Sr6Au5As (Immm) was studied in r²SCAN, where its electronic density of states N(E_F) with SO coupling equals 0.46 per eV per atom.

SrLaIr2Ga2 (P-3m1) was studied in r²SCAN, where its stiffness matrix element C11 equals 138 GPa, its stiffness matrix element C12 equals 123 GPa, its stiffness matrix element C13 equals 56.1 GPa, its stiffness matrix element C33 equals 82.0 GPa, its stiffness matrix element C44 equals 22.2 GPa and its stiffness matrix element C14 equals -5.7 GPa.

Within HSE, BiMg2O4 (Fd-3m) is found to have a calculated energy gap of 0.7 eV.

CaAgScTe3 (Cmcm) was studied in r2SCAN+rVV10, where its principal component of the electric field gradient at the silver site equals 2.78 ×10²¹ V/m², its asymmetry parameter of the electric field gradient at Ag equals 0.13, its principal component of the electric field gradient at the calcium site equals -1.01 ×10²¹ V/m², its asymmetry parameter of the electric field gradient at Ca equals 0.50, its Ca quadrupolar coupling magnitude equals 1.00 MHz and its position of the highest-frequency peak in the calcium NQR spectrum equals 0.209 MHz.

Within HSE, Sr2In3PaSe6 (C2/m) is found to have a calculated minimum direct energy gap of 1.79 eV, a calculated band gap in the presence of spin-orbit coupling of 1.62 eV and a calculated minimum vertical band gap in the presence of SOC of 1.70 eV.

Within r²SCAN, Mg3TiPd4 (P4/mmm) is found to have an electronic density of states at the Fermi level N(E_F) of 0.60 per eV per atom.

Within r2SCAN+rVV10, Tl3Y2ScS6 (C2/m) is found to have a volume of 25 Å^3/atom.

CaPd2PtB (P4mm) was studied in r²SCAN, where its mean net atomic charge of Ca from Bader analysis equals 1.42 e, its mean net atomic charge of Pd from Bader analysis equals -0.34 e, its mean net atomic charge of Pt from Bader analysis equals -0.96 e and its mean net atomic charge of B from Bader analysis equals 0.22 e.

Within r2SCAN shifted to the HSE06 gap, K2In2SnO6 (C2/m) is found to have a direct-transition absorption onset at α = 1 × 10⁴ cm⁻¹ of 4.45 eV, a calculated onset energy in excess of the band gap E_g of 0.60 eV, a direct-transition absorption onset at α = 10 × 10⁴ cm⁻¹ of 4.94 eV, a direct optical absorption coefficient α at λ = 589 nm of 0.00 per μm and a theoretical maximum power conversion efficiency of a 0.5 μm thick solar cell from direct absorption of 0.0 %.

Within r²SCAN, Fr2RbEuF6 (Fm-3m) is found to have an energy separation to the next valence band of the same spin of 0.00 eV and a ΔE to VB top of opposite spin of 2.01 eV.

MgPdAg14 (Amm2) was studied in r²SCAN, where its mean net atomic charge of Mg from Bader analysis equals 1.57 e, its mean net atomic charge of Pd from Bader analysis equals -0.52 e and its mean net atomic charge of Ag from Bader analysis equals -0.07 e.

lead formate (C2H2O4Pb) (P2_12_12_1) was studied in r2SCAN+rVV10, where its number of 6s electrons per lead atom in filled states equals 1.9, its lead 6s band centre (filled states only, valence band top at zero) equals -5.29 eV, its number of 6p electrons per lead atom in filled states equals 0.9, its lead 6p band centre (filled states only, valence band top at zero) equals -4.07 eV, its number of 1s electrons per hydrogen atom in filled states equals 0.8 and its hydrogen 1s band centre (filled states only, valence band top at zero) equals -6.08 eV.